PtNiO2 (R-3m) / DFT-PBE (remark: not the ground state; doubtful: the run may have ended in a false, metastable or unconverged electronic or spin state) / mean density of states in a window of roughly ±0.2 eV centred on E_F 0.719 states/eV per atom / mean magnitude of the group velocity on the Fermi surface 3.233 10⁵ m/s / largest atomic spin magnetic moment 0.000 μB
ReSeTe, sheet / DFT-PBE / mean density of states in a window of roughly ±0.2 eV centred on E_F 0.886 states/eV per atom
In3Sr (P6_3/mmc) / DFT-r2SCAN / mean density of states in a window of roughly ±0.2 eV centred on E_F 0.545 states/eV per atom
B2 AuLi / PBE+D4 / mean density of states in a window of roughly ±0.2 eV centred on E_F 0.245 states/eV per atom / C11 67.68 GPa / C12 69.39 GPa / C44 48.08 GPa
BiSn (Fm-3m) / vdW-DF-C09 (remark: doubtful) / mean density of states in a window of roughly ±0.2 eV centred on E_F 0.560 states/eV per atom / mean magnitude of the group velocity on the Fermi surface 13.15 10⁵ m/s
Au3Cu (Pm-3m) / WC+SOC (remark: doubtful) / mean density of states in a window of roughly ±0.2 eV centred on E_F 0.271 states/eV per atom
Fe2PtNi (Cmmm) / WC / mean density of states in a window of roughly ±0.2 eV centred on E_F 0.615 states/eV per atom / mean magnitude of the group velocity on the Fermi surface 4.415 10⁵ m/s / near-E_F spin polarization -41.10 % / largest atomic spin magnetic moment 2.733 μB
AlBAs2 (P-6m2) / PBE+D3 (remark: doubtful) / mean density of states in a window of roughly ±0.2 eV centred on E_F 0.061 states/eV per atom
NbNi (R-3m) / DFT (LDA) / mean density of states in a window of roughly ±0.2 eV centred on E_F 0.973 states/eV per atom / mean magnitude of the group velocity on the Fermi surface 4.521 10⁵ m/s
HfTaN2 (P-6m2), on the lattice of HfWN2 / DFT-PBEsol / mean density of states in a window of roughly ±0.2 eV centred on E_F 0.436 states/eV per atom / mean magnitude of the group velocity on the Fermi surface 3.952 10⁵ m/s
Fe2CoPd5 (P4/mmm), (100) biaxial strain, ε = +1.5% / BLYP / mean density of states in a window of roughly ±0.2 eV centred on E_F 0.689 states/eV per atom / near-E_F spin polarization -59.31 % / largest atomic spin magnetic moment 3.173 μB
NbSeF2 (P4/mmm) / DFT-PBE / mean density of states in a window of roughly ±0.2 eV centred on E_F 0.525 states/eV per atom / mean magnitude of the group velocity on the Fermi surface 4.670 10⁵ m/s / Voigt–Reuss–Hill shear modulus 39.66 GPa / E_VRH 103.9 GPa / C11 218.9 GPa / C12 15.85 GPa
fluorite-type Al2Cu, (001) biaxial strain, ε = -2% / r²SCAN+D4 / mean density of states in a window of roughly ±0.2 eV centred on E_F 0.265 states/eV per atom / mean magnitude of the group velocity on the Fermi surface 11.63 10⁵ m/s / strain energy 7.613 meV atom⁻¹ / average in-plane stress (tensile positive) -4.202 GPa
L12 Cu3Au / DFT-PBEsol / mean density of states in a window of roughly ±0.2 eV centred on E_F 0.293 states/eV per atom / mean magnitude of the group velocity on the Fermi surface 8.556 10⁵ m/s
PtNi3Al4 (Pm), +2% uniaxial strain along [010] / DFT-PBE / mean density of states in a window of roughly ±0.2 eV centred on E_F 0.371 states/eV per atom / strain energy 3.328 meV atom⁻¹ / uniaxial stress (tension positive) 3.986 GPa
FeCoMnNi (Pmmm), -1% [100] uniaxial strain / DFT (LDA) / mean density of states in a window of roughly ±0.2 eV centred on E_F 1.517 states/eV per atom / mean magnitude of the group velocity on the Fermi surface 2.362 10⁵ m/s / near-E_F spin polarization 37.00 % / largest atomic spin magnetic moment 1.560 μB
NbPtTe4 (P2/m) / DFT-PBE / mean density of states in a window of roughly ±0.2 eV centred on E_F 0.642 states/eV per atom
HfZrNbN3 (Imm2) / LAK / mean density of states in a window of roughly ±0.2 eV centred on E_F 0.303 states/eV per atom
Ni2CuSn (R3m), (0001) biaxial strain, ε = -2% / DFT-PBEsol / mean density of states in a window of roughly ±0.2 eV centred on E_F 0.437 states/eV per atom / strain energy 10.43 meV atom⁻¹ / average in-plane stress (tensile positive) -6.654 GPa
ordered Hf0.6Zr0.4N (Immm) / DFT-r2SCAN / mean density of states in a window of roughly ±0.2 eV centred on E_F 0.289 states/eV per atom
titanium carbide (Fm-3m), same cell size and shape as VC / DFT (LDA) / mean density of states in a window of roughly ±0.2 eV centred on E_F 0.141 states/eV per atom
NbZr2N3 (P-3m1), same cell size and shape as HfZr2N3 / DFT-PBEsol / mean density of states in a window of roughly ±0.2 eV centred on E_F 0.388 states/eV per atom / free-carrier plasma energy averaged over all directions 7.838 eV / ab-plane unscreened plasma frequency 7.989 eV / c-axis Drude plasma frequency 7.526 eV / ρ × λ (directional average) 7.209 10⁻¹⁶ Ω m² / resistivity–mean free path product in the basal plane 6.785 10⁻¹⁶ Ω m²
GaSr2VO6 (P4/mmm), same cell size and shape as ScSr2VO6 / LDA+U / mean density of states in a window of roughly ±0.2 eV centred on E_F 0.071 states/eV per atom
IrNi3Ge2Si2 (Pm) / DFT-PBE / mean density of states in a window of roughly ±0.2 eV centred on E_F 0.299 states/eV per atom
Ge2SiC (P-6m2) / rev-vdW-DF2 / mean density of states in a window of roughly ±0.2 eV centred on E_F 0.244 states/eV per atom / mean magnitude of the group velocity on the Fermi surface 3.642 10⁵ m/s
MnPdCo2 (P4mm) / DFT-PBE / mean density of states in a window of roughly ±0.2 eV centred on E_F 1.220 states/eV per atom / near-E_F spin polarization -28.51 % / largest atomic spin magnetic moment 3.414 μB
SnHgS2 (P4mm) / rev-vdW-DF2 / mean density of states in a window of roughly ±0.2 eV centred on E_F 0.191 states/eV per atom / mean magnitude of the group velocity on the Fermi surface 8.601 10⁵ m/s
WZrS4, atomically thin sheet, same cell size and shape as WMoS4 / DFT-PBEsol / mean density of states in a window of roughly ±0.2 eV centred on E_F 0.459 states/eV per atom
PtNiGeSi (P21/m), +4.5% shear strain between [001] and [010] / DFT-PBE / mean density of states in a window of roughly ±0.2 eV centred on E_F 0.373 states/eV per atom / strain energy 5.456 meV atom⁻¹ / shear stress σ_s 2.601 GPa
Ag2BiSb (P-6m2) / DFT-r2SCAN / mean density of states in a window of roughly ±0.2 eV centred on E_F 0.416 states/eV per atom / mean magnitude of the group velocity on the Fermi surface 8.212 10⁵ m/s
Ga2S2Se (P-3m1), at 0.5 GPa / rVV10 / mean density of states in a window of roughly ±0.2 eV centred on E_F 0.546 states/eV per atom
titanium diselenide, atomically thin sheet / DFT-r2SCAN / mean density of states in a window of roughly ±0.2 eV centred on E_F 0.176 states/eV per atom / average in-plane Young's modulus Y_2D 66.30 N/m